MACE-MPA-0+D3(BJ) (machine-learned potential) predicts that ZnAg₂SiSO₃ in Pc, no. 7 (remark: doubtful: the cell and its end members may not have kept one structure) has an enthalpy of mixing ΔH_mix from the Pc end members Ag₂ZnSiO₄ and Ag₂ZnSiS₄ of -2.257 meV atom⁻¹.